First-principles data

When an Al_{Hf}-Ti_{Hf} pair in ordered Hf0.5Zr0.5O2 (Pc, #7) (polar orthorhombic phase, Hf and Zr in alternate (001) planes, charge -2, spin 1/2, about C1 symmetry, nucleus: O with 1 Ti at 2.07 Å, 1 Zr at 2.10 Å and 1 Hf at 2.13 Å, 2.07 Å from the atom with the most spin) is calculated with r2SCAN on HSE06 geometries, the ¹⁷O quadrupole coupling constant is 1.75 MHz and the Voronoi spin population of the atom is 0.016 electrons.

We ran r2SCAN on HSE06 geometries on Lu on Hf's site next to Nb on Hf's site in monoclinic HfO2 (P21/c) (charge +1, spin 1/2, about C1 symmetry, nucleus: O with 3 Hf at 2.03 to 2.16 Å, 2.74 Å from the atom with the most spin) and found that its ¹⁷O quadrupole coupling constant is -1.45 MHz and its Voronoi spin population of the atom is 0.082 electrons.

We ran r2SCAN on HSE06 geometries on a F_{O}-Zr_{Al} pair in corundum (aluminium oxide) (charge +1, spin 1/2, about C1 symmetry, nucleus: O with 3 Al at 1.84 to 1.95 Å and 1 Zr at 2.08 Å, 2.08 Å from the atom with the most spin) and found that its ¹⁷O quadrupole coupling constant is -2.39 MHz and its Voronoi spin population of the atom is 0.048 electrons.

When Cr_{Sn} in rutile tin(IV) oxide (P4_2/mnm, #136) (charge 0, spin 1, about D2h symmetry, nucleus: O with 1 Cr at 1.93 Å and 2 Sn at 2.11 Å, 1.93 Å from the atom with the most spin, mean of 2 alike) is calculated with r2SCAN on HSE06 geometries, the ¹⁷O quadrupole coupling constant is 4.43 MHz and the Voronoi spin population of the atom is -0.047 electrons.

We ran r2SCAN on HSE06 geometries on La on Zr's site next to N on O's site in monoclinic ZrO2 (P21/c) (charge -1, spin 1/2, on the O site with 4 Zr at a mean 2.21 Å, about C1 symmetry, nucleus: O with 2 Zr at 1.98 to 2.07 Å and 1 La at 2.24 Å, 4.49 Å from the atom with the most spin) (remark: this charge is never the stable one) and found that its ¹⁷O quadrupole coupling constant is 1.32 MHz and its Voronoi spin population of the atom is 0.021 electrons.

When Na_{Mg} in cubic magnesium monoxide (MgO) (Fm-3m, #225) (charge 0, spin 1/2, about Cs symmetry, nucleus: O with 5 Mg at 2.02 to 2.12 Å and 1 Na at 2.21 Å, 3.09 Å from the atom with the most spin) is calculated with DD-PBE0 on HSE06 geometries (remark: HSE06, which gave the structure, may spread the hole too far; its structure isn't quite that of the measured centre; the sign means little, as η is near 1), the ¹⁷O quadrupole coupling constant is -1.18 MHz.

When an Y_{Ti}-H_{i} pair in anatase titanium(IV) oxide (I4_1/amd, #141) (charge +1, spin 1/2, about Cs symmetry, nucleus: O with 3 Ti at 1.92 to 2.00 Å, 2.67 Å from the atom with the most spin, mean of 2 alike) is calculated with r2SCAN on HSE06 geometries (remark: a lower, rearranged state exists; the sign means little, as η is near 1), the ¹⁷O quadrupole coupling constant is 1.05 MHz.

When Os_{Ti} in antiferrodistortive strontium titanium oxide (charge 0, spin 1, about C1 symmetry, nucleus: O with 1 Ti at 1.89 Å, 1 Os at 2.00 Å and 2 Sr at 2.69 to 2.70 Å, 2.0 Å from the atom with the most spin) is calculated with r2SCAN on HSE06 geometries (remark: some of the distortion may be the host's own), the ¹⁷O quadrupole coupling constant is -3.46 MHz and the Voronoi spin population of the atom is 0.051 electrons.

We ran DD-PBE0 on HSE06 geometries on Mn_{Hf} in zircon-type hafnium(IV) silicate (charge -1, spin 2, about C2v symmetry, nucleus: O with 1 Si at 1.63 Å, 1 Mn at 2.10 Å and 1 Hf at 2.21 Å, 2.1 Å from the atom with the most spin, mean of 2 alike) (remark: the sign means little, as η is near 1) and found that its ¹⁷O quadrupole coupling constant is 3.56 MHz.

When Hf_{Y} in cubic yttrium(III) oxide (Ia-3, #206) (charge 0, spin 1/2, on the Y site with 6 O at a mean 2.28 Å, about C1 symmetry, nucleus: O with 4 Y at 2.21 to 2.29 Å, 4.47 Å from the atom with the most spin) is calculated with PBEsol on HSE06 geometries (remark: the sign means little, as η is near 1), the ¹⁷O quadrupole coupling constant is -0.89 MHz.

When a N_{O}-Y_{Ge} pair in α-quartz germanium oxide (charge 0, spin 1, about C1 symmetry, nucleus: O with 1 Ge at 1.71 Å and 1 Y at 2.09 Å, 2.82 Å from the atom with the most spin) is calculated with r2SCAN on HSE06 geometries, the ¹⁷O quadrupole coupling constant is -5.72 MHz and the Voronoi spin population of the atom is 0.042 electrons.

When a B_{Si}-S_{O} pair in alpha-quartz silicon(IV) oxide (P3_221, #154) (charge 0, spin 1/2, about C1 symmetry, nucleus: O with 2 Si at 1.61 to 1.62 Å, 2.96 Å from the atom with the most spin) is calculated with r2SCAN on HSE06 geometries, the ¹⁷O quadrupole coupling constant is -4.91 MHz and the Voronoi spin population of the atom is 0.023 electrons.

When Cd on Ga's site in β-Ga2O3 (C2/m) (charge +1, spin 1, on the Ga site with 6 O at a mean 2.00 Å, about Cs symmetry, nucleus: O with 3 Ga at 1.89 to 2.13 Å and 1 Cd at 2.13 Å, 2.99 Å from the atom with the most spin) is calculated with r2SCAN on HSE06 geometries (remark: the sign means little, as η is near 1), the ¹⁷O quadrupole coupling constant is 3.12 MHz.

We ran r2SCAN on HSE06 geometries on Ni on La's site in hexagonal La2O3 (P-3m1) (charge +1, spin 2, about Cs symmetry, nucleus: O with 5 La at 2.67 to 2.81 Å and 4 O at 2.96 to 3.03 Å, 3.34 Å from the atom with the most spin) (remark: a lower, rearranged state exists) and found that its ¹⁷O quadrupole coupling constant is -13.1 MHz and its Voronoi spin population of the atom is 0.743 electrons.

We ran r2SCAN on HSE06 geometries on an Al_{Si}-Al_{Si} pair in zircon-type ZrSiO4 (charge -1, spin 1/2, about Cs symmetry, nucleus: O with 1 Si at 1.63 Å and 2 Zr at 2.13 to 2.32 Å, 2.79 Å from the atom with the most spin, mean of 2 alike) (remark: this charge is never the stable one; the sign means little, as η is near 1) and found that its ¹⁷O quadrupole coupling constant is 2.47 MHz.

We ran r2SCAN on HSE06 geometries on Re_{Zn} in wurtzite zinc monoxide (charge +2, spin 3/2, about Cs symmetry, nucleus: O with 1 Re at 1.92 Å and 3 Zn at 2.03 to 2.15 Å, 1.92 Å from the atom with the most spin) and found that its ¹⁷O quadrupole coupling constant is 2.65 MHz and its Voronoi spin population of the atom is 0.125 electrons.